Compound & Symmetry & System & Method & Remark & Result \\
\hline
ordered Zr$_{0.25}$Ti$_{0.75}$Si & Pm & 8 GPa & DFT (r2SCAN) & - & maximum distance from Ti to its first-shell neighbors 2.801 Å; ΔV/V$_0$ -4.684 % \\
Pb$_5$CdS$_6$ & C2/m & - & LAK & doubtful & electron effective mass 0.25 m₀ \\
cubic cesium lead tribromide & Pm$\bar{3}$m & - & PW91 & - & electron effective mass 0.22 m₀ \\
Fe$_7$Co & Im$\bar{3}$m & uniaxial [110] strain of -3% & MACE-MPA-0 (machine-learned potential) & - & strain-induced change in total energy 8.948 meV per atom; uniaxial normal stress (compression negative) -7.808 GPa \\
ordered W$_{0.25}$Mo$_{0.75}$Se$_2$ & Pmm2 & applied [100]–[010] shear of +2.4% & PBE+D3(BJ) & - & computed energy gap 0.74 eV \\
ordered Si$_{0.5}$Ge$_{0.25}$Sn$_{0.25}$ & P3m1 & uniaxial [11$\bar{2}$0] strain of +1.5% & GFN1-xTB (tight binding) & - & strain-induced change in total energy 1.351 meV per atom; uniaxial normal stress (compression negative) 1.096 GPa \\
Ni$_2$AgSn & Fm$\bar{3}$m & lattice fixed to that of Ni$_2$PdSn & DFT (LDA) & - & Fermi-level density of states 0.544 states/eV per atom; average v$_F$ 6.450 10⁵ m/s \\
La2GeSiO7 & Cm & - & SevenNet-0 (machine-learned potential) & - & bulk modulus B$_0$ 106 GPa \\